Computed values

normal spinel magnesium aluminate, Bi substitutional on Al by r²SCAN => r_min(Bi–O), charge state q = +2 2.07 Å, magnitude of the Bi displacement from its lattice site for defect charge +2 0.00 Å, r_min(Bi–O), charge state q = -2 2.31 Å, magnitude of the Bi displacement from its lattice site for defect charge -2 0.01 Å, r_min(Bi–O), charge state q = -3 2.42 Å, magnitude of the Bi displacement from its lattice site for defect charge -3 0.01 Å